Calculated properties

Q: What does LAK on r²SCAN geometries give for an O atom (bonded to 2 In and 1 Ga; to 2 In, 1 Ga and 1 Zn without the defect; 3.46 Å from the defect) at interstitial H (charge -1; as a hydroxyl; nearest metals Zn at 2.3 Å, Ga at 2.3 Å, In at 2.6 Å, Ga at 2.7 Å and Ga at 3.2 Å) in amorphous InGaZnO4 (remark: such values missed their lab check; a learned potential made the glass; it may ionize in a larger cell; metals trap two of the electrons, and in HSE06 such forms are almost never as stable as charge +1; includes a lasting rearrangement of the glass)?
A: The ¹⁷O quadrupole coupling C_Q (eQV_zz/h) is 4.26 MHz.